crystal	space group	system	method	remark	result
gadolinium niobium oxide (Gd3NbO7)	P-1	(010) surface, outermost layer half a plane of O, subsurface 2 O, 2 Gd, 2 Gd, 2 O, 2 O and 2 O, from the bulk band edges	r2SCAN meta-GGA	-	valence band maximum below the vacuum level 5.7 eV
SrSc2S4	Pnma	Sc and Sr on each other's sites, charge: 0	r2SCAN meta-GGA	-	formation energy of a close antisite pair 2.42 eV
calcium silver nitride (Ca19Ag8N7)	Fm-3m	-	r2SCAN meta-GGA	-	formation energy per atom -0.6 eV/atom
cesium mercury chloride (Cs3HgCl5)	Pnma	(011) surface, outermost layer Cl, subsurface Cl and Cs, from the bulk band edges	r2SCAN+rVV10	-	conduction band minimum below the vacuum level 3.5 eV
barium aluminum niobate	Fm-3m	oxygen vacancy (VO)	r2SCAN with HSE06 band edges	-	number of unpaired electrons in the +2 charge state 0.00; number of unpaired electrons in the +1 charge state 1; number of unpaired electrons in the 0 charge state 2; number of unpaired electrons in the -1 charge state 1
Ba2SrSeO6	Fm-3m	oxygen vacancy (VO), growth conditions giving the lowest defect formation energy	r2SCAN with HSE06 band edges	further charges may be stable	formation energy (charge +2, Fermi level at VBM) -2.38 eV; formation energy (charge +1, Fermi level at VBM) -0.20 eV; formation energy (charge 0, Fermi level at VBM) 2.11 eV
Zn4P6N12S	I-43m	sulfur self-interstitial (S_i), at the chemical potentials of the host's decomposition phases	r2SCAN with HSE06 band edges	-	defect formation enthalpy with the Fermi energy at midgap 3.10 eV
Ba0.969Ru0.031O	Fm-3m	random alloy	r2SCAN meta-GGA	-	site-averaged size of the atomic-sphere spin moment on ruthenium 1.28 Bohr magnetons
zinc-blende SiGe	-	vacancy–arsenic complex (VSi–AsSi), ordered alloy	HSE06 hybrid DFT	As_Si–v_Si(+1) can rearrange into a lower defect; at or just beyond a band edge in HSE06	(+/2+) CTL above the VBM -0.10 eV; (+/2+) CTL below the CBM 1.19 eV
(100) Zn8TeSe7 surface	F-43m	outermost layer half a plane of Zn, subsurface TeSe3, from the bulk band edges	r2SCAN meta-GGA	-	valence band maximum below the vacuum level 5.4 eV
strontium tungsten oxide	P4/nbm	lithium substituting for strontium (LiSr), growth conditions giving the lowest defect formation energy	r2SCAN with HSE06 band edges	-	formation energy (charge +1, Fermi level at VBM) 1.41 eV; formation energy (charge 0, Fermi level at VBM) 2.18 eV; formation energy (charge -1, Fermi level at VBM) 3.67 eV
Zr0.875Mn0.125O2	P21/c	random alloy	r2SCAN meta-GGA	-	average Zr–O bond length 2.16 Å; average Mn–O bond length 2.10 Å
BaAg2SnSeS3	P1	Se vacancy, in the growth that favours it most	r2SCAN+rVV10 with HSE06 band edges	further charges may be stable	defect formation enthalpy with the Fermi energy at midgap 1.20 eV
aluminium nitride	-	scandium–beryllium complex (ScAl–BeAl)	HSE06 hybrid DFT	-	binding energy Eb (energy cost of separating the pair) for (Be_Al–Sc_Al)^+ from Be_Al^0 + Sc_Al^0 + h⁺ 0.14 eV; binding energy Eb (energy cost of separating the pair) for (Be_Al–Sc_Al)^0 from Be_Al^0 + Sc_Al^0 0.09 eV; binding energy Eb (energy cost of separating the pair) for (Be_Al–Sc_Al)^- from Be_Al^- + Sc_Al^0 0.10 eV
(101) C24H18CuN2O8 surface	P-1	outermost layer NH (out of C5O2NH4), subsurface C (out of C3OH), H (out of OH2) and C and, on the other side, outermost layer OH (out of OH2), subsurface C2OH (out of C3OH), C5O2H3 (out of C5O2NH4) and Cu	r2SCAN+rVV10	-	mean specific surface energy 0.21 J m-2; energy of occupied surface states above the valence band maximum 0.12 eV; unoccupied surface-state depth (Ec − Ess) 0.65 eV; mean direction-averaged surface stress (tensile positive) 0.3 N/m
HgIn4As4Se	R3m	nitrogen substituting for selenium (NSe)	r2SCAN+rVV10 with HSE06 band edges	-	(-/0) CTL above the VBM 0.03 eV; (-/0) CTL below the CBM 0.27 eV